Simulation summary

## Au3Ag2Sn (R32)
TM results
density of states within about 0.2 eV of the Fermi level: 0.237 states/eV per atom

## Ba2SnI6 (C2/m), on the lattice of Sr2SnI6
HSE06 results
calculated smallest direct gap: 3.153 eV

## CaZn2In (P4/mmm), on the lattice of CaAu2In
vdW-DF-cx results
lowest optical phonon at the zone centre (negative if imaginary): 58.66 cm⁻¹

## gold monocyanide (R3m)
revM06 results
calculated smallest direct gap: 6.279 eV

## LiAlS2 (P-4m2)
HSE06 results
calculated smallest direct gap: 4.403 eV

## Ba2SrPbTe3S (Pm)
r2SCAN results
volume: 37.9 Å³/atom

## Cu2HgSnTe3Se (Cm)
HSE06 results
volume: 29.0 Å³/atom

## MgLa2 (Cmcm)
PBEsol results
volume: 31.6 Å³/atom

## SrAgZn (Imm2)
PET-OMAD-S (machine-learned potential) results
remark: without LO-TO splitting
top optical phonon: 145 cm-1

## Pb4SSe2Te (R3m)
DD-r²SCANH results
calculated band gap: 0.95 eV

## RbCuO2 (Cmcm)
PBEsol results
remark: doubtful
mean lattice thermal conductivity at 300 K: 4.394 W/(m K)
mean lattice thermal conductivity at 300 K with a single isotope of each element: 4.432 W/(m K)

## Nb2Ni3Co (R-3m), at 7.5 GPa
PBEsol results
remark: without LO-TO splitting
top optical phonon: 420 cm-1